Calculated properties

| compound | symmetry | case | functional | remark | density of states within about 0.4 eV of the Fermi level [states/eV per atom] |
|---|---|---|---|---|---|
| TaSnSe4 | P-3m1 | niobium incorporated on the tantalum sublattice (NbTa), 16.7% Nb | PBE+D3(BJ) | doubtful | 0.552 |